Computed values

Task: estimate the r2SCAN+rVV10 with HSE06 band edges result for the C-type Gd$_{2}$O$_{3}$(110)/perovskite YScO$_{3}$(100) heterojunction (remark: 4f levels left out).
Answer: valence band lineup (Gd$_{2}$O$_{3}$ measured from YScO$_{3}$) 0.463 eV and conduction band lineup (Gd$_{2}$O$_{3}$ measured from YScO$_{3}$) -0.449 eV

Q: What does r2SCAN+rVV10 with HSE06 band edges give for the hexagonal GaN(10$\bar{1}$0)/perovskite YScO$_{3}$(110) heterojunction?
A: The valence band lineup (GaN measured from YScO$_{3}$) is 1.63 eV and the conduction band lineup (GaN measured from YScO$_{3}$) is -1.47 eV.

Q: What does r2SCAN+rVV10 with HSE06 band edges give for the trigonal Rb$_{2}$PtC$_{2}$(10$\bar{1}$0)/tetragonal ZrO$_{2}$(100) heterojunction?
A: The valence band lineup (Rb$_{2}$PtC$_{2}$ measured from ZrO$_{2}$) is 3.17 eV and the conduction band lineup (Rb$_{2}$PtC$_{2}$ measured from ZrO$_{2}$) is -1.03 eV.

Q: What does r2SCAN+rVV10 with HSE06 band edges give for the ilmenite-type CaSnO$_{3}$(0001)/trigonal CaMg$_{2}$Sb$_{2}$(0001) heterojunction?
A: The valence band lineup (CaSnO$_{3}$ measured from CaMg$_{2}$Sb$_{2}$) is -4.99 eV and the conduction band lineup (CaSnO$_{3}$ measured from CaMg$_{2}$Sb$_{2}$) is -1.36 eV.

Task: estimate the r2SCAN+rVV10 with HSE06 band edges result for the rhombohedral CsGeI$_{3}$(11$\bar{2}$0)/cubic InP(110) heterojunction.
Answer: valence band lineup (CsGeI$_{3}$ measured from InP) -0.238 eV and conduction band lineup (CsGeI$_{3}$ measured from InP) -0.552 eV

Q: What does r2SCAN+rVV10 with HSE06 band edges give for Pm-3m BaZrO3(110) on F-43m ZnTe(110)?
A: The valence band lineup (BaZrO$_{3}$ measured from ZnTe) is -3.23 eV and the conduction band lineup (BaZrO$_{3}$ measured from ZnTe) is -0.583 eV.

Task: estimate the r2SCAN+rVV10 with HSE06 band edges result for the tetragonal AgLaOS(001)/cubic MgAl$_{2}$O$_{4}$(100) heterojunction.
Answer: valence band lineup (AgLaOS measured from MgAl$_{2}$O$_{4}$) 2.32 eV and conduction band lineup (AgLaOS measured from MgAl$_{2}$O$_{4}$) -2.56 eV

Q: What does r2SCAN+rVV10 with HSE06 band edges give for the Ruddlesden-Popper Ca$_{3}$Ti$_{2}$O$_{7}$(100)/cubic ZnSe(100) heterojunction?
A: The valence band lineup (Ca$_{3}$Ti$_{2}$O$_{7}$ measured from ZnSe) is -1.85 eV and the conduction band lineup (Ca$_{3}$Ti$_{2}$O$_{7}$ measured from ZnSe) is -0.156 eV.

Q: What does r2SCAN+rVV10 with HSE06 band edges give for the hexagonal GaN(10$\bar{1}$0)/orthorhombic Cu$_{2}$CdGeS$_{4}$(110) heterojunction?
A: The valence band lineup (GaN measured from Cu$_{2}$CdGeS$_{4}$) is -0.630 eV and the conduction band lineup (GaN measured from Cu$_{2}$CdGeS$_{4}$) is 0.872 eV.

Q: What does r2SCAN+rVV10 with HSE06 band edges give for the trigonal SiO$_{2}$(01$\bar{1}$1)/orthorhombic InBr(010) heterojunction?
A: The valence band lineup (SiO$_{2}$ measured from InBr) is -3.97 eV and the conduction band lineup (SiO$_{2}$ measured from InBr) is 2.59 eV.

Task: estimate the r2SCAN+rVV10 with HSE06 band edges result for Fm-3m LiBr(100) on Fm-3m BaO(100).
Answer: valence band lineup (LiBr measured from BaO) 0.627 eV and conduction band lineup (LiBr measured from BaO) 3.53 eV

Q: What does r2SCAN+rVV10 with HSE06 band edges give for the hexagonal InGaO$_{3}$(0001)/hexagonal WSe$_{2}$(0001) heterojunction?
A: The valence band lineup (InGaO$_{3}$ measured from WSe$_{2}$) is -3.70 eV and the conduction band lineup (InGaO$_{3}$ measured from WSe$_{2}$) is -1.82 eV.

Task: estimate the r2SCAN+rVV10 with HSE06 band edges result for the cubic CaTe(100)/cubic BaF$_{2}$(111) heterojunction.
Answer: valence band lineup (CaTe measured from BaF$_{2}$) 5.60 eV and conduction band lineup (CaTe measured from BaF$_{2}$) -1.21 eV

Q: What does r2SCAN+rVV10 with HSE06 band edges give for the triclinic Bi$_{4}$O$_{7}$(010)/InSe(0001) (P$\bar{6}$m2) heterojunction?
A: The valence band lineup (Bi$_{4}$O$_{7}$ measured from InSe) is 0.545 eV and the conduction band lineup (Bi$_{4}$O$_{7}$ measured from InSe) is 1.53 eV.

Q: What does r2SCAN+rVV10 with HSE06 band edges give for the α-Cr$_{2}$O$_{3}$(01$\bar{1}$2)/SiC(110) (F$\bar{4}$3m) heterojunction?
A: The valence band lineup (Cr$_{2}$O$_{3}$ measured from SiC) is -1.55 eV and the conduction band lineup (Cr$_{2}$O$_{3}$ measured from SiC) is 0.766 eV.

Q: What does r2SCAN+rVV10 with HSE06 band edges give for Fm-3m RbCl(100) on Pnma SrH2(100)?
A: The valence band lineup (RbCl measured from SrH$_{2}$) is -2.76 eV and the conduction band lineup (RbCl measured from SrH$_{2}$) is -0.679 eV.

Q: What does r2SCAN+rVV10 with HSE06 band edges give for the rhombohedral Ba$_{2}$NF(10$\bar{1}$4)/spinel ZnCr$_{2}$O$_{4}$(100) heterojunction?
A: The valence band lineup (Ba$_{2}$NF measured from ZnCr$_{2}$O$_{4}$) is 1.52 eV and the conduction band lineup (Ba$_{2}$NF measured from ZnCr$_{2}$O$_{4}$) is -0.900 eV.

Q: What does r2SCAN+rVV10 with HSE06 band edges give for the rhombohedral La$_{2}$GeI$_{2}$(0001)/orthorhombic Ag$_{3}$PS$_{4}$(010) heterojunction?
A: The valence band lineup (La$_{2}$GeI$_{2}$ measured from Ag$_{3}$PS$_{4}$) is 0.952 eV and the conduction band lineup (La$_{2}$GeI$_{2}$ measured from Ag$_{3}$PS$_{4}$) is -0.708 eV.

Q: What does r2SCAN+rVV10 with HSE06 band edges give for the rhombohedral NaInSe$_{2}$(01$\bar{1}$2)/hexagonal MoTe$_{2}$(0001) heterojunction?
A: The valence band lineup (NaInSe$_{2}$ measured from MoTe$_{2}$) is -1.21 eV and the conduction band lineup (NaInSe$_{2}$ measured from MoTe$_{2}$) is -0.636 eV.

Q: What does r2SCAN+rVV10 with HSE06 band edges give for the orthorhombic GeSe(100)/B1 NaI(100) heterojunction?
A: The valence band lineup (GeSe measured from NaI) is 1.32 eV and the conduction band lineup (GeSe measured from NaI) is -1.81 eV.

Q: What does r2SCAN+rVV10 with HSE06 band edges give for the trigonal La$_{2}$O$_{3}$(0001)/orthorhombic Ta$_{3}$N$_{5}$(001) heterojunction?
A: The valence band lineup (La$_{2}$O$_{3}$ measured from Ta$_{3}$N$_{5}$) is -1.12 eV and the conduction band lineup (La$_{2}$O$_{3}$ measured from Ta$_{3}$N$_{5}$) is 1.92 eV.

Q: What does r2SCAN+rVV10 with HSE06 band edges give for Pbca ZnSb(100) on Fd-3m Ge(100)?
A: The valence band lineup (ZnSb measured from Ge) is -0.149 eV.

Q: What does r2SCAN+rVV10 with HSE06 band edges give for the rhombohedral Al$_{2}$O$_{3}$(11$\bar{2}$3)/rock-salt KF(100) heterojunction?
A: The valence band lineup (Al$_{2}$O$_{3}$ measured from KF) is 2.71 eV and the conduction band lineup (Al$_{2}$O$_{3}$ measured from KF) is 2.50 eV.

Task: estimate the r2SCAN+rVV10 with HSE06 band edges result for the trigonal SrSb$_{2}$O$_{6}$(11$\bar{2}$0)/trigonal SrMg$_{2}$N$_{2}$(0001) heterojunction.
Answer: valence band lineup (SrSb$_{2}$O$_{6}$ measured from SrMg$_{2}$N$_{2}$) -2.98 eV and conduction band lineup (SrSb$_{2}$O$_{6}$ measured from SrMg$_{2}$N$_{2}$) -1.07 eV